compound, functional, remark, result
P63/mmc C(0001) on Immm LiC(101), r²SCAN+rVV10 with HSE06 band edges, this method failed a lab check: a barrier's change between two metals on one substrate, n-SBH 2.74 eV; p-SBH 1.91 eV
WSi₂(001)/Sr₃BiN(100), r²SCAN+rVV10, this method failed a lab check: work of separation, ideal work of separation 1.70 J/m2
YAs/AlP(110) Schottky contact, r²SCAN with HSE06 band edges, this method failed a lab check: a barrier's change between two contacts on one III–V crystal; this method failed a lab check: a barrier's change between two nitrides or other such compounds on Si or Ge, n-SBH 0.804 eV; p-SBH 1.45 eV
"Nb₃Pt(111)/tetragonal HfO₂(101), fit 2", r²SCAN+rVV10, -, minimum interfacial distance 1.99 Å; interface dipole potential step ΔV -0.424 eV
Bi₂TeO₆(110)/BeO(10-10), r²SCAN+rVV10, -, ideal work of separation 1.55 J/m2; minimum interfacial distance 1.61 Å; interface dipole potential step ΔV -0.0890 eV
GaAs0.875Sb0.125/GaAs on GaAs(110), HSE06 + SOC, -, conduction band lineup (GaAs measured from GaAs₀.₈₇₅Sb₀.₁₂₅) 0.00553 eV; valence band lineup (GaAs₀.₈₇₅Sb₀.₁₂₅ measured from GaAs) 0.225 eV; calculated bandgap of GaAs₀.₈₇₅Sb₀.₁₂₅ 1.07 eV; calculated bandgap of GaAs 1.30 eV
Ge₀.₅Si₀.₅/Ge₀.₂₅Si₀.₇₅ heterojunction (substrate: Si₀.₂₅Ge₀.₇₅(001)), HSE06 + SOC, -, conduction band lineup (Ge0.25Si0.75 measured from Ge0.5Si0.5) -0.240 eV; valence band lineup (Ge0.5Si0.5 measured from Ge0.25Si0.75) 0.118 eV; calculated bandgap of Ge0.5Si0.5 0.826 eV; calculated bandgap of Ge0.25Si0.75 0.704 eV
Zr5Ge3 on SiGe(001), r²SCAN with HSE06 band edges, -, n-SBH 0.467 eV; p-SBH 0.568 eV